Computed values

Q: What does r2SCAN give for tetragonal yttrium gold gallium germanide (Y2Au4Ga3Ge) (P-4m2)?
A: The Ga 4p electron count per atom (filled states) is 2.5, the occupied Ga 4p band center relative to the Fermi level is -3.46 eV, the Ge 4s electron count per atom (filled states) is 1.5, the occupied Ge 4s band center relative to the Fermi level is -8.77 eV, the Ge 4p electron count per atom (filled states) is 2.9 and the occupied Ge 4p band center relative to the Fermi level is -3.82 eV.

Task: estimate the r2SCAN result for triclinic Fe-Pd-Au compound FePd8Au3 (P-1).
Answer: Fe 3d electron count per atom (filled states) 6.3, occupied Fe 3d band center relative to the Fermi level -4.12 eV, Pd 4d electron count per atom (filled states) 9.4, occupied Pd 4d band center relative to the Fermi level -2.37 eV, Au 5d electron count per atom (filled states) 9.7 and occupied Au 5d band center relative to the Fermi level -4.19 eV

Task: estimate the r2SCAN result for tetragonal zirconium niobium arsenide (ZrNbAs) (I4/mmm).
Answer: Zr 4d electron count per atom (filled states) 3.2, occupied Zr 4d band center relative to the Fermi level -2.62 eV, Nb 4d electron count per atom (filled states) 4.3, occupied Nb 4d band center relative to the Fermi level -2.61 eV, As 4s electron count per atom (filled states) 1.4 and occupied As 4s band center relative to the Fermi level -12.42 eV

Task: estimate the r²SCAN+rVV10 result for monoclinic sodium cerium protactinium telluride (Na3CePa2Te6) (C2/m).
Answer: Ce 5d electron count per atom (filled states) 1.9, Ce 4f electron count per atom (filled states) 1.2, occupied Ce 4f band center relative to the Fermi level -0.68 eV, Pa 6d electron count per atom (filled states) 2.5, Pa 5f electron count per atom (filled states) 1.9 and occupied Pa 5f band center relative to the Fermi level -0.76 eV

Q: What does r²SCAN+rVV10 give for hexagonal cesium europium sulfide (CsEuS2) (P6_3/mmc)?
A: The Cs 5p electron count per atom (filled states) is 5.9, the occupied Cs 5p band center relative to the Fermi level is -8.15 eV, the Eu 5d electron count per atom (filled states) is 1.8, the Eu 4f electron count per atom (filled states) is 6.4, the occupied Eu 4f band center relative to the Fermi level is -0.99 eV and the S 3p electron count per atom (filled states) is 4.8.

Q: What does r2SCAN give for orthorhombic niobium tin antimonide (Nb12SnSb3) (Pmmm)?
A: The Nb 4d electron count per atom (filled states) is 4.4, the occupied Nb 4d band center relative to the Fermi level is -1.78 eV, the Sn 5s electron count per atom (filled states) is 1.2, the occupied Sn 5s band center relative to the Fermi level is -8.30 eV, the Sn 5p electron count per atom (filled states) is 2.9 and the occupied Sn 5p band center relative to the Fermi level is -3.04 eV.

Q: What does r²SCAN+rVV10 give for trigonal rubidium thallium hafnium bromide (RbTlHfBr6) (P-31c)?
A: The Br 4p electron count per atom (filled states) is 5.4 and the VBM-referenced center of mass of the occupied Br 4p partial DOS is -1.47 eV.

Q: What does r2SCAN give for tetragonal scandium cobalt tin boride (Sc2Co5SnB2) (P4/mbm)?
A: The Sn 5p electron count per atom (filled states) is 3.0, the occupied Sn 5p band center relative to the Fermi level is -4.12 eV, the B 2p electron count per atom (filled states) is 2.7 and the occupied B 2p band center relative to the Fermi level is -4.16 eV.

Q: What does r2SCAN give for tetragonal Ti-Rh-Zn compound TiRh4Zn3 (I4/mmm)?
A: The Ti 3d electron count per atom (filled states) is 2.7, the occupied Ti 3d band center relative to the Fermi level is -2.67 eV, the Rh 4d electron count per atom (filled states) is 8.6, the occupied Rh 4d band center relative to the Fermi level is -2.42 eV, the Zn 3d electron count per atom (filled states) is 10 and the occupied Zn 3d band center relative to the Fermi level is -6.92 eV.

Q: What does r2SCAN give for BaSr2AlO4F (I4/mcm)?
A: The F 2p electron count per atom (filled states) is 5.8 and the VBM-referenced center of mass of the occupied F 2p partial DOS is -4.60 eV.

Task: estimate the r2SCAN result for tetragonal BO20P5Pb6 (P-4).
Answer: Pb 6s electron count per atom (filled states) 1.9, VBM-referenced center of mass of the occupied Pb 6s partial DOS -4.88 eV, Pb 6p electron count per atom (filled states) 0.8, VBM-referenced center of mass of the occupied Pb 6p partial DOS -3.55 eV, B 2p electron count per atom (filled states) 1.1 and VBM-referenced center of mass of the occupied B 2p partial DOS -7.49 eV

Task: estimate the r2SCAN result for monoclinic Y-Al-Sn compound Y2AlSn (P2_1/m).
Answer: Sn 5p electron count per atom (filled states) 3.1 and occupied Sn 5p band center relative to the Fermi level -2.43 eV